transition-state theory on r2SCAN+rVV10 run on vitreous GeSe, reaction Ge-Ge + CH3OH → Ge-OCH3 + H-Ge of one molecule with one Ge-Ge bond, at one representative 2.72 Å bond, attacked Ge coordinated to 2 Se and 1 Ge, leaving Ge coordinated to 2 Se and 2 Ge at 114°, 115° and 127° to that bond (remark: not checked against measurements; a learned potential made the glass; may be several orders of magnitude too high; includes a lasting rearrangement of the glass; no tunnelling or back reaction) finished: log10 of the reaction rate per bond in s⁻¹ at 25 °C, in equilibrium with the gas at 1 bar = -27.5